Q: What does RPBE give for the (11-20) surface of WC-type NbN (P-6m2) (4.4 Å film) (remark: doubtful: it includes the strain energy of another functional's geometry)?
A: The surface energy σ is 2.7 J/m2.

Q: What does DFT (PBEsol) give for CoPtGeSi (100) (#4) (8.9 Å film)?
A: The surface energy σ is 0.8 J/m2.